DFT results

According to r2SCAN+rVV10, tetragonal P42/nmc HfO<sub>2</sub> with Sr substituting 6.25% of the cation sites and charge-compensating vacancies on 3.12% of the O sites (0 GPa, Hf<sub>30</sub>Sr<sub>2</sub>O<sub>62</sub> quasirandom supercell, single configuration) (remark: the tetragonal cell is distorted, and is tetragonal only on average) has a mean Bader net atomic charge on strontium of 1.60 e, a mean Bader net atomic charge on hafnium of 2.73 e and a mean Bader net atomic charge on oxygen of -1.37 e.

According to r2SCAN+rVV10, tetragonal (P42/nmc) ZrO<sub>2</sub> co-doped with 6.25 at.% Sr and 6.25 at.% Mo (cation basis) (0 GPa, Zr<sub>28</sub>Sr<sub>2</sub>Mo<sub>2</sub>O<sub>64</sub> quasirandom supercell, single configuration) has a mean Bader net atomic charge on strontium of 1.60 e, a mean Bader net atomic charge on zirconium of 2.69 e, a mean Bader net atomic charge on molybdenum of 2.81 e and a mean Bader net atomic charge on oxygen of -1.32 e.

At the r2SCAN+rVV10 level, antipolar orthorhombic (Pbca) Hf<sub>0.5</sub>Zr<sub>0.5</sub>O<sub>2</sub> doped with 6.25 cat.% Sr, charge-compensated by oxygen vacancies on 3.12% of the O sites (0 GPa, Hf<sub>15</sub>Zr<sub>15</sub>Sr<sub>2</sub>O<sub>62</sub> quasirandom supercell, single configuration) shows a mean Bader net atomic charge on strontium of 1.60 e, a mean Bader net atomic charge on hafnium of 2.72 e, a mean Bader net atomic charge on zirconium of 2.68 e and a mean Bader net atomic charge on oxygen of -1.36 e.

According to r2SCAN+rVV10, Sr-doped monoclinic Hf<sub>0.5</sub>Zr<sub>0.5</sub>O<sub>2</sub> (P21/c) with Sr on 3.12% of cation sites and charge-compensating vacancies on 1.56% of O sites (in-plane lattice fixed to the polar phase's (111) plane at +2% biaxial strain, most stable orientation of this phase, one Zr<sub>16</sub>Hf<sub>15</sub>SrO<sub>63</sub> special quasirandom structure) has a mean Bader net atomic charge on strontium of 1.59 e, a mean Bader net atomic charge on hafnium of 2.72 e, a mean Bader net atomic charge on zirconium of 2.67 e and a mean Bader net atomic charge on oxygen of -1.35 e.